crystal & symmetry & case & theory & remark & EA [eV] & measured \\
\hline
(11-20)-oriented ordered Ga0.2Al0.8Sb surface & R3m & d_slab = 4.4 Å & LDA & - & 3.74 & - \\
(10-10)-oriented wurtzite AsIn surface & P6_3mc & d_slab = 15.1 Å & RPBE & - & 4.21 & AsIn (phase not stated): electron affinity 4.9 eV (vacuum-cleaved surface) \\
(11-20)-oriented ordered In0.5Ga0.5As0.5P0.5 surface & P3m1 & d_slab = 4.1 Å & PBE0@PBE & - & 3.07 & - \\
(11-20)-oriented ordered Mg0.5Cd0.5S surface & P3m1 & d_slab = 6.1 Å & r²SCAN+rVV10 & - & 3.41 & - \\
MgCd2S3 & Pmn21 & (100) surface, 8.2 Å film & WC & - & 3.89 & - \\
AlN & - & film with its surfaces parallel to the (10-10) planes, ca. 8 Å thick, outermost aluminum exchanged for indium & PBE & - & 4.18 & - \\
(11-20)-oriented ordered Cd0.2Hg0.2Zn0.6S surface & R3m & d_slab = 7.8 Å & HSE06 & - & 3.88 & - \\
zinc-blende GaN & F-43m & (110) surface, 11.1 Å film & PBEsol+D3 & - & 4.09 & GaN (P63mc): electron affinity 4.1 eV \\
(100)-oriented AlInO3 surface & C2/m & d_slab = 12.8 Å & PBEsol+D3(BJ) & - & 4.41 & - \\
(11-20)-oriented ordered In0.5Ga0.5As surface & P3m1 & d_slab = 4.1 Å & PBE & - & 3.67 & - \\
I2Zn & - & two-dimensional structure & r2SCAN & - & 3.04 & - \\
(11-20)-oriented AlO3Sc surface & R3c & d_slab = 5.1 Å & vdW-DF-C09 & - & 2.85 & - \\
(100)-oriented Hg2MgS2Se surface & I-4m2 & d_slab = 8.4 Å & HSE03 & - & 4.35 & - \\
Cd2STe & P3m1 & (11-20) surface, 4.3 Å film & PBEsol & - & 3.48 & - \\
(0001)-oriented Mo3RbTe3 surface & P6_3/m & d_slab = 9.1 Å & PBE & - & 4.07 & - \\
HfTiO4 & P21/m & (010) surface, 3.6 Å film & PBE & - & 4.06 & - \\
AsGeSe & - & two-dimensional structure & r²SCAN+D3(BJ) & - & 3.67 & - \\
diamond (C) & - & (110) surface plane, 6.3 Å slab, dangling bonds saturated with H & PBEsol & - & 1.01 & - \\
BiSbTe3 & R3m & two-dimensional structure, 3-layer & PBE+D3(BJ) & doubtful & 4.33 & - \\
Sc4SeTe5 & - & sheet & r2SCAN & - & 4.89 & - \\
(11-20)-oriented C2Cs2Pd surface & P-3m1 & d_slab = 8.6 Å & PBE & - & 1.61 & - \\
(11-20)-oriented GeSb2Se4 surface & R-3m & d_slab = 7.7 Å & r2SCAN & - & 4.14 & - \\
diamond-cubic Ge & Fd-3m & (001) surface, 8.5 Å film, hydrogen-capped & LDA & - & 3.61 & - \\
(100)-oriented ordered PbS0.5Se0.5 surface & P4/nmm & d_slab = 8.6 Å & HSE06@PBE & - & 3.23 & - \\
3R-MoSe2 & R3m & two-dimensional structure, 3-layer & r2SCAN & doubtful & 4.15 & - \\
(001)-oriented FRb surface & Fm-3m & d_slab = 13.7 Å & HSE06@PBE & - & 0.62 & - \\
(110)-oriented antifluorite Li2S surface & Fm-3m & d_slab = 4.0 Å & HSE06@PBE & - & 1.61 & - \\
Cd2SeTe & P3m1 & (11-20) surface, 9.1 Å film & optB88-vdW & - & 4.29 & - \\
(010)-oriented ordered Ga0.75Al0.25Sb surface & Cm & d_slab = 10.8 Å & HSE03 & - & 3.99 & - \\
(001)-oriented rocksalt NSc surface & Fm-3m & d_slab = 13.5 Å & PBE & - & 3.56 & - \\
ordered AlTe0.25Se0.375S0.375 & Cm & two-dimensional structure, 1 ML & rev-vdW-DF2 & doubtful & 4.00 & - \\
4H-CdI2 & - & two-dimensional structure, 2-layer & PBE+D3(BJ) & - & 3.93 & - \\